orthorhombic ScAuSnS$_{2}$Se (Cmcm, No. 63) / r²SCAN / effective mass of electrons 0.32 m0
orthorhombic LaAt$_{3}$ (Cmcm, No. 63), freestanding sheet, 2 ML / HSE06+D3(BJ) / effective mass of electrons 0.79 m0